First-principles data

- cubic AlN (100) slab model (rock salt, Fm-3m, 4 cation layers, no substrate), bare: r2SCAN+rVV10 (remark: not checked against measurements) average Bader charge on the cations of cation plane 1, counting inwards from the surface (mean of the two sides) 2.44 e, average Bader charge on the cations of cation plane 2, counting inwards from the surface (mean of the two sides) 2.47 e